First-principles data

herzenbergite (SSn), (001)-plane biaxial strain: -1.6%; r2SCAN meta-GGA; calculated band gap 1.09 eV; vs expt.: unstrained SSn (orthorhombic, Pnma): band gap 1.08 eV
NbPtS2Se2 in Pm, pressurized to 4 GPa; DFT-LDA; calculated band gap 0.00 eV